First-principles data

Calculations on chalcopyrite magnesium silicon phosphide with r2SCAN yield an average electron effective mass of 0.36 mₑ.